baddeleyite (ZrO2), substitutional Cd on the Zr site, total spin moment of 0 μB in the 0 charge state and 1 μB in the -1 charge state by r2SCAN (remark: one charge is never the lowest (negative U)) => mass-weighted structural difference ΔQ = (Σ m_i ΔR_i²)^½ between charge states 0 and -1 4.36 amu^½ Å, maximum displacement of any atom between the q = 0 and q = -1 geometries 0.77 Å
α-Al2O3 (space group R-3c), Ga on Al's site next to interstitial H, net spin 0 μB at charge -1 and 1 μB at charge -2 by HSE06 => mass-weighted structural difference ΔQ = (Σ m_i ΔR_i²)^½ between charge states -1 and -2 2.21 amu^½ Å, maximum displacement of any atom between the q = -1 and q = -2 geometries 0.18 Å